* ordered Hf0.5Ti0.5W2N in P4mm, (1+1) SL: rev-vdW-DF2 computed bandgap 0.0 eV